First-principles data

With r2SCAN, we obtain for Ni5B16 in Pmma an interband imaginary permittivity ε″ at 3 eV of 12 and an interband imaginary permittivity ε″ at 5 eV of 8.1.

With r2SCAN, we obtain for Mg1 Sc1 Y2 in Imm2, no. 44 an interband imaginary permittivity ε″ at 0.5 eV of 57, an interband imaginary permittivity ε″ at 0.75 eV of 40, an interband imaginary permittivity ε″ at 1 eV of 26, an interband imaginary permittivity ε″ at 1.25 eV of 20, an interband imaginary permittivity ε″ at 1.5 eV of 17 and an interband imaginary permittivity ε″ at 2 eV of 19.